diamond (C), Si–N defect pair (SiC–NC), charge 0, spin 1/2, about Cs symmetry, nucleus: C with 4 C at 1.53 to 1.54 Å, 3.72 Å from the atom with the most spin, mean of 2 alike | r2SCAN on HSE06 geometries (remark: in a test radical the isotropic part was over 25% off the all-electron value) | isotropic ¹³C hyperfine coupling constant 14.3 MHz | ¹³C anisotropic hyperfine parameter b (A∥ = a + 2b) 1.29 MHz